Computed values

We ran r²SCAN+U on a triclinic O20SiV7(100) slab (space group P-1, triclinic) (on: anion) and found that its energy of adsorption of CH3 at an anionic site is -1.40 eV.